| crystal | system | method | remark | result |
|---|---|---|---|---|
| low-density a-InGaZnO$_4$ (ρ = 5.53 g/cm³) | O atom (neighbours Ga at 1.82 Å (which has 4 O), Zn at 2.04 Å (5 O), In at 2.20 Å (5 O), Zn at 2.23 Å (3 O); 2.74 Å from the defect) at interstitial H (charge -1; as H on metal; nearest metals Zn at 1.6 Å, Zn at 2.0 Å, Zn at 2.6 Å, Ga at 3.1 Å and Ga at 3.2 Å) | HSE06 ΔSCF on r2SCAN geometries | not checked against measurements; a learned potential made the glass; usually not the lowest form at this charge; without the cell's charged background, about 0.2 eV higher per unit of positive charge | O 1s binding energy relative to the average for oxygen in the defect-free film -0.56 eV |
| amorphous GaZnO_x (Ga/Zn = 5/1) | O atom (neighbours Ga at 1.91 Å (which has 5 O), Ga at 1.92 Å (5 O), Zn at 2.02 Å (5 O); 2.94 Å from the defect) at an O vacancy (charge 0; the missing O was bonded to 2 Ga and 2 Zn; nearest metals Ga at 1.5 Å, Ga at 1.7 Å, Zn at 2.5 Å, Zn at 2.6 Å and Ga at 3.3 Å) | LAK ΔSCF on r2SCAN geometries | not checked against measurements; a learned potential made the glass | O 1s binding energy relative to the average for oxygen in the defect-free film -0.52 eV |
| amorphous In$_2$O$_3$ | O atom (of a hydroxyl; neighbours In at 2.19 Å (which has 5 O), In at 2.24 Å (7 O), In at 2.28 Å (6 O); H at 1.004 Å; 1.0 Å from the defect) at interstitial H (charge -1; as a hydroxyl; nearest metals In at 2.4 Å, In at 2.5 Å, In at 2.6 Å, In at 2.8 Å and In at 3.1 Å) | HSE06 ΔSCF on r2SCAN geometries | a learned potential made the glass; the structure isn't a minimum in HSE06; metals trap two of the electrons, and in HSE06 such forms are almost never as stable as charge +1; includes a lasting rearrangement of the glass; without the cell's charged background, about 0.2 eV higher per unit of positive charge | O 1s binding energy relative to the average for oxygen in the defect-free film 1.23 eV |
| pristine TiN(100) | O atom (bonded to C, and to Ti of the surface) of intact adsorbed MeCHO, surface coverage 0.86 nm⁻² | r2SCAN ΔSCF on r2SCAN+rVV10 geometries | not checked against measurements | core-level O 1s binding-energy shift (relative to O bonded to C in gaseous MeCHO, after adding the adsorbate-free surface's work function) -5.23 eV; initial-state part of the O 1s shift (relative to O bonded to C in gaseous MeCHO, after adding the adsorbate-free surface's work function) -1.34 eV; final-state (screening) part of the O 1s shift (relative to O bonded to C in gaseous MeCHO, after adding the adsorbate-free surface's work function) -3.89 eV |